Simulation summary

crystal	space group	case	method	remark	result
SnSi$_{2}$Ge$_{3}$	C222	+2% (001) biaxial strain	PET-OMat-S (machine-learned potential)	-	energy relative to the unstrained cell 6.124 meV/atom; mean in-plane stress, positive in tension 1.993 GPa
Al$_{2}$PAs	R3m	-0.5% strain applied along the [1-100] axis	PBE+D4	-	energy relative to the unstrained cell 0.197 meV/atom; uniaxial stress, positive in tension -0.595 GPa
AgCuAl$_{3}$	Cm	uniaxially strained by +2.4% along [100], zero transverse strain	EAM (force field)	doubtful: it relaxed to a cell whose proportions differ from the given one's by over 8%	energy relative to the unstrained cell 4.491 meV/atom; uniaxial stress, positive in tension 3.537 GPa
GeSe	-	free-standing 2D crystal, +1.5% equibiaxial in-plane strain	DFT (PBE)	-	energy relative to the unstrained cell 2.755 meV/atom; mean in-plane stress, positive in tension 0.652 N/m
MgAl2S4	Fd-3m	+1% biaxial strain in the (001) plane, other dimensions held	MACE-MPA-0 (machine-learned potential)	-	energy relative to the unstrained cell 2.131 meV/atom; mean in-plane stress, positive in tension 1.733 GPa
AlCu	P-6m2	uniaxially strained by +2% along [1-100], zero transverse strain	MACE-MPA-0 (machine-learned potential)	-	energy relative to the unstrained cell 2.726 meV/atom; uniaxial stress, positive in tension 3.142 GPa
In$_{4}$Ga$_{2}$PAs$_{5}$	C2	-0.75% (001) biaxial strain	SevenNet-0 (machine-learned potential)	-	energy relative to the unstrained cell 0.657 meV/atom; mean in-plane stress, positive in tension -0.523 GPa
CrFeCo$_{2}$N$_{4}$	Cm	-1.5% biaxial strain parallel to (001), zero out-of-plane strain	MACE-MPA-0 (machine-learned potential)	-	energy relative to the unstrained cell 2.813 meV/atom; mean in-plane stress, positive in tension -3.228 GPa
Mg2OsH6	Fm-3m	+1% biaxial strain in the (111) plane	SevenNet-0 (machine-learned potential)	-	energy relative to the unstrained cell 0.631 meV/atom; mean in-plane stress, positive in tension 1.184 GPa
Sr$_{2}$ZrNbO$_{6}$	I4/m	+1.2% (100) biaxial strain	CHGNet 0.3.0 (machine-learned potential)	-	energy relative to the unstrained cell 2.279 meV/atom; mean in-plane stress, positive in tension 2.102 GPa
WAsBr	-	free-standing 2D crystal, +2% equibiaxial in-plane strain	DFT (PBEsol)	-	energy relative to the unstrained cell 8.609 meV/atom; mean in-plane stress, positive in tension 2.228 N/m
Li$_{2}$PNO$_{2}$	Cmc2$_{1}$	+3% (010) biaxial strain	DFT (PBEsol)	-	energy relative to the unstrained cell 9.772 meV/atom; mean in-plane stress, positive in tension 5.670 GPa